Computed values

Formula; Symmetry; Case; Functional; Computed E_gap (HOMO-LUMO) [eV]
WGa4; Im-3m; neutral Ga interstitial, 25-atom cell; HSE; 0.000
D019 Ti3Al; -; Rh_Al, 1-in-6 replacement; HSE12; 0.000